Formula & Case & Method & Remark & Stable charge state at the VBM of amorphous InGaZn$_4$O$_7$ [e] \\
\hline
O vacancy with added N near the amorphous HfO$_2$/amorphous InGaZn$_4$O$_7$ interface & in the amorphous InGaZn$_4$O$_7$, 1.8 Å away from interface 1 & TASK & one site in one model; shallow levels aren't counted; the defect moves or rebonds away from this site; includes a wider rearrangement of the stack; a more oxidized form may be more stable & 5 \\